Simulation summary

Formula & Symmetry & Theory & Remark & E_f [eV atom⁻¹] \\
\hline
Sr6S5Se & C2/m, monoclinic & r2SCAN+rVV10 & - & -2.52 \\
NbPtS2Se2 & Pm & r2SCAN+D3(BJ)+SOC & doubtful: it includes the strain energy of another functional's geometry & -0.69 \\
Mg2HgTe3 & Cc & r2SCAN-L & doubtful: it includes the strain energy of another functional's geometry & -0.70 \\
GaCu2AgSc4 & R-3m, rhombohedral & r2SCAN meta-GGA & - & -0.39 \\
AlIr2Mo & P4/mmm, tetragonal & MS-PBEl & doubtful: it includes the strain energy of another functional's geometry & -0.66 \\
PtTiSe4 & C2/m, monoclinic & rVV10 & - & -0.68 \\
ordered Sr3As1.5P0.5 & Cm, monoclinic & N12 & doubtful: it includes the strain energy of another functional's geometry & -0.84 \\
Ca9Te2SeC9 & P-62m, hexagonal & r2SCAN meta-GGA & - & -0.72 \\
Ni3Co8 & C2/m, monoclinic & SOGGA & doubtful: it includes the strain energy of another functional's geometry & 0.01 \\
Bi4Ca3SrBa4 & I-42m, tetragonal & DFT (PBEsol) & - & -0.76 \\
Zn3Cu2Sc2 & C2/m, monoclinic & DFT-LDA & doubtful: it includes the strain energy of another functional's geometry & -0.29 \\
In6NiRh5 & P2/m, monoclinic & optB88-vdW & doubtful: it includes the strain energy of another functional's geometry & -0.26 \\
Y4BSe3 & Cmmm, orthorhombic & HSE06 hybrid DFT & - & -1.68 \\
AuPtCuCa6 & P312, trigonal & DFT (PBEsol) & - & -0.37 \\
InAu2Mg3 & P4/mmm, tetragonal & DFT (PBEsol) & - & -0.44 \\
Ni6ZnCdO14 & R3 & HSE06 hybrid DFT & - & -0.80 \\
HgCu2SiS3Se & Cm, monoclinic & DFT (PBEsol) & - & -0.40 \\
Mo8Ta3 & C2/m, monoclinic & PET-MAD-S 1.6 (machine-learned potential) & - & -0.13 \\
Cu6Ni6Mn3Sc & R3, rhombohedral & DFT (PBEsol) & - & -0.01 \\
AlVNb2O8 & Cm & WC & doubtful: it includes the strain energy of another functional's geometry & -2.73 \\
SnBe2GeP4 & I-4, tetragonal & DFT-LDA & doubtful: it includes the strain energy of another functional's geometry & -0.24 \\
RuTi4 & R-3m, rhombohedral & r2SCAN+D3(BJ) & - & -0.37 \\
Ga2Y4O & I4/mmm, tetragonal & BEEF-vdW & doubtful: it includes the strain energy of another functional's geometry & -1.20 \\
Al2La2SrGe4 & Cm, monoclinic & vdW-DF-cx & doubtful: it includes the strain energy of another functional's geometry & -0.65 \\